First-principles data

## ZrSn3O8 in I-42m
MACE-MPA-0 (machine-learned potential) results
remark: doubtful: the cell and its end members may not have kept one structure
ΔH_mix relative to SnO2 (P42/nmc) and ZrO2 (P42/nmc): 5.011 meV per atom